Calculated properties

compound  case  theory  remark  E_seg relative to a substitutional site in bulk Al (negative if bound) [eV]
Ga at the Σ11 (113)[1-10] symmetric tilt grain boundary in fcc Al  substituting for Al 2.5 Å from the boundary plane, one solute atom per 0.93 nm²  r²SCAN  this method missed its lab check  -0.02